DFT results

optB88-vdW//rev-vdW-DF2 gives RuF* dissociation to Ru* + F* at the Al/Ru-terminated RuAl(110) surface (remark: this method puts whole depositions too far uphill) a Δ$_r$E for separately adsorbed species of 0.17 eV. rev-vdW-DF2 gives the reaction H2* → 2 H* on Ir(211) precovered with 9.1 H per nm² (1.09 nm² cell) (remark: this method missed its lab check on clean surfaces' barriers; a stray imaginary mode, so a lower structure may lie near; the saddle is mainly another motion than the bond's breaking) a barrier height from the adsorbed reactant to the transition state of 0.11 eV, an E$_{TS}$ − E(separately adsorbed products) of 0.93 eV and a saddle-point energy with respect to the gaseous reactant of 0.05 eV. rev-vdW-DF2 predicts that the reaction Rh(EtCp)(chd)* + O* → Rh(EtCp)* + cyclo[CH(O)CHCH2CH2CHCH]* on Rh(100) (chd: 1,3-cyclohexadiene) (remark: this method puts whole depositions too far uphill) has a Δ$_r$E for separately adsorbed species of -2.04 eV. ωB97M-V//r2SCAN+rVV10 predicts that H$_2$Se adsorbate on a bare m-HfO$_2$($\bar{1}$11) slab (coverage 0.76 per nm², reacted: split into SeH (on Hf) and H (on O), 1 Se-H bond opened) (remark: not checked against measurements; other products may be lower) has an adsorption energy with surface reaction, referenced to the gas-phase molecule (exothermic negative) of -2.04 eV. r2SCAN+rVV10 gives w-Al$_{0.67}$Sc$_{0.33}$N:Y with Y at 16.7% of cation sites ((0001)-oriented film at -3% epitaxial strain, biaxial, one Al$_{24}$Sc$_{16}$Y$_8$N$_{48}$ special quasirandom structure, uniform switching through the hexagonal layered (h-BN-type) phase) a spontaneous polarization P$_s$ (half the switched charge along c) of 111.1 μC/cm2, an average anion displacement during polarization switching, measured against the cations of 1.161 Å and an effective charge per anion over the polarisation reversal path of -2.95 e. r2SCAN ΔSCF gives an O atom (neighbours Ga at 1.83 Å (which has 4 O), Ga at 1.92 Å (4 O), Ga at 1.96 Å (5 O), Zn at 2.39 Å (5 O); 3.71 Å from the defect) at an O vacancy (charge +2; the missing O was bonded to 3 Ga; nearest metals Ga at 1.9 Å, Ga at 2.6 Å, Ga at 2.8 Å, Ga at 3.0 Å and Ga at 3.0 Å) in amorphous GaZnO_x (Ga/Zn = 5/1) (remark: not checked against measurements; a learned potential made the glass; includes a lasting rearrangement of the glass; without the cell's charged background, about 0.2 eV higher per unit of positive charge) an O 1s core-level binding energy shift relative to the O average in the defect-free film of 0.42 eV. RPBE predicts that a single W adatom at a type-A step edge (square microfacet) of Re(0001) (remark: the same calculation in r2SCAN+rVV10 missed its lab check on barriers) has an E$_a$ for hopping on the upper terrace of 0.483 eV, a diffusion barrier for hopping along the lower step edge of 0.841 eV, an activation energy for hopping down over the step edge, starting at the upper edge of 1.353 eV, an Ehrlich–Schwoebel barrier for hopping (step-descent saddle energy minus terrace saddle energy) of 0.941 eV, a step-descent barrier by exchange, from the upper step edge of 0.758 eV and an ES barrier for descent by exchange, E$_{saddle}$(step) − E$_{saddle}$(terrace) of 0.347 eV. DD-r2SCAN predicts that vanadium (V, which isn't a vacancy) on B's site in BN [F-43m] (net spin 0 μB at charge +2 and 1 μB at charge +1) (remark: such barriers missed their lab check, and real ones can be far lower) has a classical hole capture barrier at charge +1 from the configuration coordinate diagram of 0.00 eV and an activation barrier for capture of a hole at charge +1, Marcus model of 0.00 eV. HSE06 on r2SCAN geometries predicts that an O atom (bonded to 1 Ga and 3 Zn at 1.86 to 2.09 Å) in amorphous GaZnO_x (Ga/Zn = 1/1) (quenched sample no. 5, free of defects) (remark: such values missed their lab check; a learned potential made the glass) has a ¹⁷O quadrupolar coupling constant C_Q of 3.95 MHz. PBEsol on HSE06 geometries gives $\mathrm{Ti_{Mg}}$–$\mathrm{Na_{Mg}}$ in rock-salt MgO (charge 0, spin 1/2, about Cs symmetry, nucleus: Na with 6 O at 2.19 to 2.24 Å, part of the defect, 2.97 Å from the atom with the most spin) a sodium-23 electric quadrupole coupling constant eQV_zz/h of -0.50 MHz and a ∫(ρ↑ − ρ↓) dV over the atom's Voronoi cell of 0.002 electrons. r2SCAN+rVV10 gives the reaction Si-N + HCl → Si-Cl + H-N of one molecule with one Si-N bond in silicon-rich hydrogenated amorphous silicon nitride (SiN:H) with 13% H (modelled as Si52N56H16) (at one 1.76 Å bond picked for a low transition state, with the attacked Si bonded to 3 N and 1 Si, and the leaving N to 3 Si at angles of 106° and 117° to the bond, before the molecule comes) (remark: the glass is a bond-switching model) a net atomic charge on the attacked Si (Bader) of 2.43 e and a q$_{Bader}$(leaving N) of -2.28 e. r2SCAN on r2SCAN+rVV10 geometries predicts that an O atom (bonded to C; one of 2 alike) of intact adsorbed Mo(CO)6 on clean Ta(110) (adsorbed at an areal density of 0.81/nm²) (remark: a charge-transfer final state, so the main line may lie higher) has a Bader charge on O in the core-hole state, including the charge of the hole of -0.72 e and a Bader electrons gained by the adsorbate upon core-hole creation (overestimates the charge transfer) of 0.86. BEEF-vdW on rev-vdW-DF2 geometries gives an ordered monolayer of the phosphonic acid C10H6F17O3P (R-PO(OH)2 → RPO3H* + ½ H2, R = 1H,1H,2H,2H-perfluorodecyl) on bare Ni(111) (2.75 molecules per nm², 1 per cell) (remark: this kind of calculation missed its lab check; such changes were mostly too negative) a ΔWF upon coating of 0.13 eV. DD-PBE0 on HSE06 geometries gives W on Hf's site next to a vacancy of Zr in HfZrO4 [Pc] (polar orthorhombic phase, Hf and Zr in alternate (001) planes, charge -1, spin 1/2, about C1 symmetry, nucleus: Zr with 7 O at 2.04 to 2.31 Å, 3.22 Å from the atom with the most spin) (remark: this charge is never the stable one; the isotropic part is numerically unsure by about 3 MHz; the isotropic part lacks core polarization) a ⁹¹Zr Fermi contact term A$_{iso}$ of 1.86 MHz. DD-PBE0 predicts that an interstitial N2 molecule in amorphous In-Ga-Zn oxide (In:Ga:Zn = 4:1:1) (mean over sites beside voids) (remark: a learned potential made the glass; not checked against measurements; a lower hop is often missed; one hop doesn't show how mobile it is) has a minimum E$_a$ for one intersite jump of N$_2$ (q = 0) of 1.92 eV. r2SCAN+rVV10 predicts that t-phase Hf$_{0.5}$Zr$_{0.5}$O$_2$ (P42/nmc) with 6.25% Ba (cation-site basis) and 3.12% compensating O vacancies (O-site basis) (in-plane cell vectors of the polar phase's (001) plane scaled by 0% biaxial strain, own orientation of lowest energy, one special quasi-random Hf$_{15}$Zr$_{15}$Ba$_2$O$_{62}$ cell) (remark: the tetragonal cell is distorted, and is tetragonal only on average) has an average AIM (Bader) charge of Ba of 1.54 e, an average AIM (Bader) charge of Hf of 2.72 e, an average AIM (Bader) charge of Zr of 2.68 e and an average AIM (Bader) charge of O of -1.36 e.